Calculated properties

## Br5Cs2MoO (I4mm, tetragonal), (100) slab, 11.2 Å thick layer
r2SCAN+D3(BJ) results
maximum local spin moment: 0.461 Bohr magnetons

## AsGa4N3 (Cm, monoclinic), magnesium-on-gallium substitution (Mg(Ga)) (next to 3 N), 1 in every 16 substituted
OFR2 results
remark: doubtful: it includes the strain energy of another functional's geometry
substitution energy: -0.56 eV

## ScHfCo2 intermetallic (P4/mmm, tetragonal)
DFT (PBEsol) results
lowest optical-branch frequency at the BZ center (negative for an imaginary mode): 109.4 1/cm

## B2Ga2InN5 (P1, triclinic)
PET-OMat-S (machine-learned potential) results
cell volume per atom: 9.7 Å^3/atom

## hafnium tantalum selenide Hf2TaSe6 (R-3, rhombohedral), nanosheet, thickness of 3 layers
r2SCAN+D3(BJ) results
vacuum work function: 5.00 eV

## BaAu2Ga2 (I4/mmm), Pd substituting for Au, 1 in 10
DFT (PBEsol) results
density of states within about 0.4 eV of the Fermi energy: 0.531 states/eV per atom

## La3PSe2 (C2/m, monoclinic), (010) slab, 19.1 Å thick layer
HSE12s results
density of states within about 0.2 eV of the Fermi energy: 0.410 states/eV per atom

## Mn2Ga2Sn intermetallic, (0001) surface slab, ≈15-Å-thick layer with the outermost Ga substituted by Pb, indices in the ordered crystal's lattice basis
DFT (PBEsol) results
density of states within about 0.2 eV of the Fermi energy: 0.721 states/eV per atom
spin polarization ratio near the Fermi energy: -28.42 %
maximum local spin moment: 2.570 Bohr magnetons

## RhCo4Pt3 intermetallic (C2/m, monoclinic), (010) slab, 4.0 Å thick layer
WC results
net spin moment: 1.25 μB/atom

## Heusler Co2GeMn
DFT-LDA results
density of states within about 0.4 eV of the Fermi energy: 0.481 states/eV per atom
spin polarization ratio near the Fermi energy: 37.31 %
maximum local spin moment: 2.857 Bohr magnetons
measured: ordered moment 3.61 μB (for Mn, spin moment, neutron scattering)

## YZr2N3 (P-3m1)
PET-MAD-S 1.6 (machine-learned potential) results
C44: 161.6 GPa
Poisson's ratio (Voigt–Reuss–Hill average): 0.207
longitudinal sound velocity vl (polycrystalline): 7.554 km/s
S-wave velocity of the polycrystalline material: 4.589 km/s
Debye temperature from elastic wave velocities: 644.7 K

## HfAu4 intermetallic (Fmmm, orthorhombic)
DFT-LDA results
density of states within about 0.4 eV of the Fermi energy: 0.393 states/eV per atom